First-principles data

Compound & Space group & Functional & Result \\
\hline
monoclinic Cs$_{2}$I$_{8}$Sn$_{3}$ & C2/m & r2SCAN+rVV10 & average Bader charge of Cs 0.83 e; average Bader charge of Sn 0.99 e; average Bader charge of I -0.58 e \\
Hf4PdCuP2 & Pm & DFT-r2SCAN & average Bader charge of Hf 1.54 e; average Bader charge of Pd -1.64 e; average Bader charge of Cu -1.24 e; average Bader charge of P -1.64 e \\
monoclinic Ni$_{2}$Si$_{4}$Y$_{3}$ & C2/m & DFT-r2SCAN & average Bader charge of Y 1.73 e; average Bader charge of Ni -1.05 e; average Bader charge of Si -0.77 e \\
orthorhombic B$_{6}$LaNi$_{12}$ & Cmc2$_{1}$ & DFT-r2SCAN & average Bader charge of La 1.68 e; average Bader charge of Ni 0.01 e; average Bader charge of B -0.29 e \\
triclinic C$_{17}$H$_{10}$F$_{4}$N$_{2}$ & P$\bar{1}$ & r2SCAN+rVV10 & average Bader charge of C 0.28 e; average Bader charge of H 0.06 e; average Bader charge of N -1.30 e; average Bader charge of F -0.68 e \\
tetragonal BaIn$_{2}$Sn$_{2}$ & I4/mmm & DFT-r2SCAN & average Bader charge of Ba 1.29 e; average Bader charge of In -0.14 e; average Bader charge of Sn -0.51 e \\
orthorhombic ordered LaGa$_{2.5}$Al$_{0.5}$ & Amm2 & DFT-r2SCAN & average Bader charge of La 1.38 e; average Bader charge of Ga -0.61 e; average Bader charge of Al 0.30 e \\
hexagonal hafnium(III) iodide & P6$_{3}$/mcm & r2SCAN+rVV10 & average Bader charge of Hf 1.69 e; average Bader charge of I -0.56 e \\
tetragonal Fe$_{2}$HfPd$_{9}$ & P4/mmm & DFT-r2SCAN & average Bader charge of Hf 1.86 e; average Bader charge of Fe 0.84 e; average Bader charge of Pd -0.39 e \\
cubic K$_{2}$LaNpO$_{6}$ & Fm$\bar{3}$m & DFT-r2SCAN & average Bader charge of K 0.87 e; average Bader charge of La 2.17 e; average Bader charge of Np 2.93 e; average Bader charge of O -1.14 e \\
orthorhombic Cm$_{3}$SbO$_{7}$ & Cmcm & DFT-r2SCAN & average QTAIM charge on Cm 2.13 e; average Bader charge of Sb 3.05 e; average Bader charge of O -1.35 e \\
orthorhombic AgCl$_{5}$Cs$_{2}$Ge & Cmc2$_{1}$ & r2SCAN+rVV10 & average Bader charge of Cs 0.86 e; average Bader charge of Ag 0.55 e; average Bader charge of Ge 1.17 e; average Bader charge of Cl -0.69 e \\